First-principles data

OsCs2Cl4Br2 (I4/mmm) by AM05 -> N(E) within ~0.4 eV of EF 0.471 states/eV per atom, spin polarization near the Fermi level -81.02 %, largest on-site spin moment 1.405 μ_B
Mo2VTiN4 (P3m1) by HSEsol+SOC -> calculated bandgap 0.0 eV
NaBC (P63/mmc), Sr substituting for Na, 4.17% Sr by r2SCAN -> calculated largest eigenvalue gap in the neighborhood of the Fermi level 0.865 eV, calculated occupied-unoccupied gap 0.000 eV
Al2Ga3InSb6 (P2), B atom occupying a Ga lattice site (B_Ga) (6-fold site), 1/12 substitution by PBEsol -> N(E) within ~0.4 eV of EF 0.400 states/eV per atom
BaZrN2 (P4/nmm), (100) surface, 4.1 Å film by r2SCAN -> EA 1.1 eV
BaBiS2F (P4/nmm), (100) surface, 6.3 Å film by HSE06 -> EA 4.0 eV
AlGdH6 (R-3m) by SCAN+rVV10 -> net magnetic moment μ 0.9 μB/atom
CoRuTiGe (F-43m), neutral Ge-on-Co antisite (Ge_Co), supercell of 32 atoms by r2SCAN -> mean radial displacement of the defect's first coordination shell (positive outward) 0.075 angstrom, greatest distance moved by any host atom 0.116 angstrom